Calculated properties

Compound  Space group  System  Functional  Result
wurtzite aluminum nitride  P63mc, hexagonal  Ti_Al-Zn_Al complex, charge -1, spin 1/2, about Cs symmetry, nucleus: Al with 4 N at 1.86 to 1.89 Å, 3.01 Å from the atom with the most spin, mean of 2 alike  PBEsol on HSE06 geometries  quadrupole coupling eQVzz/h of ²⁷Al -3.33 MHz; net spin on the atom (in its Voronoi cell) 0.007 electrons
sapphire (aluminum oxide)  -  La_Al-Y_Al complex, charge -1, spin 1/2, about C1 symmetry, nucleus: Al with 6 O at 1.83 to 2.01 Å, 2.98 Å from the atom with the most spin  HSE  quadrupole coupling eQVzz/h of ²⁷Al -4.41 MHz; field-gradient asymmetry η 0.62; net spin on the atom (in its Voronoi cell) 0.003 electrons; net s spin on the atom (in its PAW sphere) 0.002 electrons; net d spin on the atom (in its PAW sphere) 0.001 electrons